Computed values

aqueous [Sn(C2H9N2)(OH)(H2O)2]²⁺, seesaw, singlet, ligand bound by 1 amine N, protonated at amine N; ligand, in any protonation state: ethylenediamine | B3LYP-D4/C-PCM with 12 explicit outer waters | mean length of the Sn–N bonds to the ligand's amine donors: 2.355 Å | average tin–hydroxide bond distance: 2.114 Å | mean bond length ⟨Sn–Ow⟩: 2.539 Å | hydrogen-bond number NHB (donor: solute, acceptor: outer waters): 7 | number of hydrogen bonds accepted from outer-sphere water molecules: 2